| compound | space group | theory | result |
|---|---|---|---|
| monoclinic Mn2CrO4 | C2/c, #15 | an independent-particle absorption spectrum (r2SCAN, shifted to HSE06's gap) | long-wave birefringence by independent particles 0.161; spread of the onset of absorption between polarisations 0.06 eV; long-wave refractive index by independent particles 2.22; electronic permittivity by independent particles 4.93; limiting solar efficiency of a film 50 nm thick 3.4 %; calculated height of the onset of absorption above the band gap 0.08 eV |
| MgZn2S3 | Cmc21 | r2SCAN with independent particles and HSE06's gap, at long wavelengths | long-wave birefringence by independent particles 0.016; long-wave refractive index by independent particles 2.17 |